With r2SCAN, we obtain for LaCu3SbS2 (space group Ama2) a net magnetic moment of 0.00 μB per atom.
With r2SCAN+rVV10, we obtain for NaLi4InO4 (space group P2/c) a net magnetic moment of 0.00 μB per atom.
Calculations on ScRh3Si7 (space group R-3c) with r2SCAN yield a net magnetic moment of 0.00 μB per atom.
With r2SCAN, we obtain for SrCaTl14 (space group P4/mmm) a net magnetic moment of 0.00 μB per atom.
With r2SCAN+D4, we obtain for AuSbTe (space group C2/m) a net magnetic moment of 0.00 μB per atom.
Calculations on KHgSb (space group P6_3/mmc) with r2SCAN yield a net magnetic moment of 0.00 μB per atom.
Calculations on cotunnite-type europous chloride with r2SCAN+rVV10 yield a net magnetic moment of 2.33 μB per atom.
Calculations on Pb2SnF6 (space group I4/mmm) with r2SCAN+rVV10 yield a net magnetic moment of 0.00 μB per atom.